Simulation summary

Q: What does r²SCAN+rVV10 give for hexagonal Pd2Si(10-10)/orthorhombic Ba2ZnAs2(010)?
A: The shortest distance across is 2.60 Å and the interface dipole is 2.30 eV.

Task: estimate the r²SCAN+rVV10 result for orthorhombic Mo2C(010)/tetragonal MgGeAs2(101).
Answer: shortest distance across 2.23 Å and interface dipole -0.35 eV

Task: estimate the r²SCAN+rVV10 result for rhombohedral Ni3S2(10-11)/hexagonal CaAgP(10-10).
Answer: shortest distance across 2.24 Å and interface dipole 1.21 eV

Q: What does r²SCAN+rVV10 give for tetragonal NbAs(001)/rhombohedral Al4C3(0001)?
A: The shortest distance across is 2.95 Å and the interface dipole is 0.33 eV.

Q: What does r²SCAN+rVV10 give for hexagonal CuS(0001)/tetragonal CaWO4(112)?
A: The shortest distance across is 2.18 Å and the interface dipole is 0.76 eV.

Task: estimate the r²SCAN+rVV10 result for tetragonal NbAs(001)/cubic LiF(100).
Answer: shortest distance across 3.11 Å and interface dipole 0.08 eV

Task: estimate the r²SCAN+rVV10 result for cubic MnSe(100)/cubic Si(100).
Answer: shortest distance across 2.46 Å

Q: What does r²SCAN+rVV10 give for P63/mmc CuS(0001) on P-3c1 Mg4Nb2O9(0001)?
A: The shortest distance across is 2.07 Å and the interface dipole is 0.89 eV.